Computed values

Compound & Functional & Remark & Result \\
\hline
P4/mmm TiAl(001) deposited on P6/mmm TaB$_{2}$(10$\bar{1}$1), fit 3 & r2SCAN+rVV10 & - & work of separation 4.77 J/m²; shortest distance across 2.24 Å; contact potential 0.0901 eV \\
Pnma BaCl2(100) on Fm-3m PbS(100) & r2SCAN+rVV10 & - & work of separation 0.304 J/m²; shortest distance across 3.05 Å; interface dipole 0.131 eV \\
P6$_{2}$22 NbGe$_{2}$(0001) deposited on F$\bar{4}$3m InAs(111)A & r2SCAN+rVV10 & this method failed a lab check: work of separation & work of separation 1.49 J/m² \\
Fm$\bar{3}$m NiO(100) deposited on F$\bar{4}$3m LiAlGe(110) & r2SCAN+rVV10 & - & work of separation 0.989 J/m²; shortest distance across 1.91 Å; interface dipole 0.0659 eV \\
I4/mmm MoSi$_{2}$(001) deposited on P2$_{1}$3 OsSi(100) & r2SCAN+rVV10 & this method failed a lab check: work of separation & work of separation 4.24 J/m² \\
Fm$\bar{3}$m K$_{2}$Pt(111) deposited on P$\bar{4}$m2 CdZnTe$_{2}$(100) [zincblende (110)], fit 2 & r2SCAN+rVV10 & - & work of separation 0.349 J/m²; shortest distance across 2.64 Å; interface dipole -1.65 eV \\
P6$_{3}$/mmc WSe$_{2}$(0001) deposited on Cmcm Ta$_{3}$N$_{5}$(110) & r2SCAN+rVV10 & - & work of separation 0.522 J/m²; shortest distance across 2.89 Å; interface dipole -0.537 eV \\
F$\bar{4}$3m BeTe(110) deposited on P4mm BaTiO$_{3}$(110) & r2SCAN+rVV10 & - & work of separation 1.48 J/m²; shortest distance across 1.56 Å; interface dipole 1.92 eV \\
Pnma TiB(101) deposited on Fm$\bar{3}$m Cu(111), fit 2 & r2SCAN+rVV10 & - & work of separation 3.61 J/m²; shortest distance across 2.07 Å; contact potential -1.61 eV \\
Immm V3B4(001) on P-4m2 AlInP2(100) [zincblende (110)] & r2SCAN+rVV10 & this method failed a lab check: work of separation & work of separation 3.14 J/m² \\
P4$_{2}$/nmc Zn$_{3}$P$_{2}$(001) deposited on Pm$\bar{3}$m BaSnO$_{3}$(100) & r2SCAN+rVV10 & - & work of separation 0.971 J/m²; shortest distance across 2.05 Å; interface dipole -0.788 eV \\
F$\bar{4}$3m InP(111)B deposited on P6$_{3}$mc CdSe(10$\bar{1}$0) & r2SCAN+rVV10 & - & work of separation 0.954 J/m²; shortest distance across 2.52 Å; interface dipole -0.536 eV \\
Fm$\bar{3}$m ScAs(100) deposited on Pm$\bar{3}$m VIr$_{3}$(100) & r2SCAN+rVV10 & - & work of separation 3.81 J/m²; shortest distance across 2.56 Å; contact potential -0.886 eV \\
P4$_{1}$2$_{1}$2 TeO$_{2}$(101) deposited on R$\bar{3}$c AlF$_{3}$(10$\bar{1}$1), fit 2 & r2SCAN+rVV10 & - & work of separation 0.894 J/m²; shortest distance across 1.83 Å; interface dipole -3.45 eV \\
Pa$\bar{3}$ MgSe$_{2}$(100) deposited on P4mm BaTiO$_{3}$(100) & r2SCAN+rVV10 & - & work of separation 0.613 J/m²; shortest distance across 1.99 Å; interface dipole 0.651 eV \\
R32 Ni$_{3}$Se$_{2}$(10$\bar{1}$1) deposited on P4$_{1}$2$_{1}$2 TeO$_{2}$(101) & r2SCAN+rVV10 & this method failed a lab check: work of separation & work of separation 0.495 J/m² \\
Pmmn Cu$_{3}$Sn(001) deposited on I4/mmm WSi$_{2}$(001) & r2SCAN+rVV10 & - & work of separation 2.26 J/m²; shortest distance across 2.31 Å; contact potential -0.0398 eV \\
Fm-3m Ir(110) on R-3m YOF(0001), fit 2 & r2SCAN+rVV10 & this method failed a lab check: work of separation & work of separation 0.686 J/m² \\
R$\bar{3}$m Th$_{3}$N$_{4}$(0001) deposited on F$\bar{4}$3m CdTe(110) & r2SCAN+rVV10 & - & work of separation 0.464 J/m²; shortest distance across 2.25 Å; interface dipole 0.0947 eV \\
R$\bar{3}$m Sb$_{2}$Te$_{2}$Se(0001) deposited on Fm$\bar{3}$m PbSe(111) & r2SCAN+rVV10 & - & work of separation 0.351 J/m²; shortest distance across 3.47 Å; interface dipole 0.435 eV \\
Ir(111) in contact with SrF$_{2}$(111) & r2SCAN+rVV10 & this method failed a lab check: a work of adhesion's change between two substrates & work of separation 0.540 J/m²; work of adhesion (at most twice the metal's surface energy) 0.540 J/m²; contact angle 144 degrees \\
P$\bar{3}$m1 Ag$_{2}$F(01$\bar{1}$1) deposited on Cmcm YBO$_{3}$(100) & r2SCAN+rVV10 & this method failed a lab check: work of separation & work of separation 1.71 J/m² \\
Fd-3m MgIn2S4(100) on I41/a SrWO4(001) & r2SCAN+rVV10 & - & work of separation 0.614 J/m²; shortest distance across 2.32 Å; interface dipole 1.77 eV \\
C2/m TiO(201) on Imma MgB7(010) & r2SCAN+rVV10 & this method failed a lab check: work of separation & work of separation 2.61 J/m² \\
Fm$\bar{3}$m TiN(100) deposited on I4/mmm Ba$_{4}$As$_{2}$O(001) & r2SCAN+rVV10 & this method failed a lab check: work of separation & work of separation 0.649 J/m² \\
Pbcn V$_{2}$C(010) deposited on R$\bar{3}$c Ga$_{2}$O$_{3}$(0001) & r2SCAN+rVV10 & this method failed a lab check: work of separation & work of separation 2.38 J/m² \\
Fm$\bar{3}$m Cu(100) deposited on Pm$\bar{3}$m RbAu(100) & r2SCAN+rVV10 & this method failed a lab check: work of separation & work of separation 1.43 J/m² \\
P4/mmm FeNi(100) deposited on Pnma MoO$_{3}$(100) & r2SCAN+rVV10 & this method failed a lab check: work of separation & work of separation 1.83 J/m² \\
Fm$\bar{3}$m CaF$_{2}$(111) deposited on P4mm BaTiO$_{3}$(100) & r2SCAN+rVV10 & - & work of separation 0.806 J/m²; shortest distance across 2.01 Å; interface dipole -0.675 eV \\
Pm-3m RuAl(111) on Fm-3m BaF2(111) & r2SCAN+rVV10 & this method failed a lab check: work of separation & work of separation 1.07 J/m² \\
Rh(111) in contact with LiF(001) & r2SCAN+rVV10 & this method failed a lab check: a work of adhesion's change between two substrates & work of separation 0.450 J/m²; work of adhesion (at most twice the metal's surface energy) 0.454 J/m²; contact angle 146 degrees \\
P3121 Te(10-10) on Imma Zn2SnO4(010) [spinel (110)] & r2SCAN+rVV10 & - & work of separation 0.759 J/m²; shortest distance across 2.18 Å; interface dipole -0.0949 eV \\